With DFT (PBEsol), we obtain for Sn₄AuPt (P4/mmm) a formation energy of -0.31 eV atom⁻¹.
Calculations on HgCs₂Br (Cmcm) with r²SCAN+SOC yield a formation energy of -1.18 eV atom⁻¹.
Calculations on Mg₃GeSe₄ (I4̄2m) with DFT (LDA) (remark: doubtful: it includes the strain energy of another functional's geometry) yield a formation energy of -0.87 eV atom⁻¹.
Calculations on ordered In₀.₂Al₀.₈Sb₀.₆As₀.₄ (I4̄m2) with r²SCAN+D3(BJ) yield a formation energy of -0.30 eV atom⁻¹.
Calculations on AlGa₂N₂Sb (Cm) with DFT (LDA) yield a formation energy of -0.60 eV atom⁻¹.
Calculations on Ga₂Au₂Ba (I4/mmm) with SOGGA yield a formation energy of -0.56 eV atom⁻¹.
Calculations on Al₃BP₃Sb (Amm2) with hybrid DFT (HSE06) yield a formation energy of -0.40 eV atom⁻¹.
Calculations on MoW₂NbSi₈ (Cmmm) with DFT (LDA) yield a formation energy of -0.51 eV atom⁻¹.
With OFR2, we obtain for Ti3MoC3N (Amm2) (remark: doubtful: it includes the strain energy of another functional's geometry) a formation energy of -1.06 eV atom⁻¹.
Calculations on MgHf₅ (P4/mmm) with DFT (r2SCAN) yield a formation energy of 0.06 eV atom⁻¹.
Calculations on AgLiS (Cmme) with DFT (r2SCAN) yield a formation energy of -0.85 eV atom⁻¹.
With MS-B86bl, we obtain for GaInAuCa (C2/m) (remark: doubtful: it includes the strain energy of another functional's geometry) a formation energy of -0.61 eV atom⁻¹.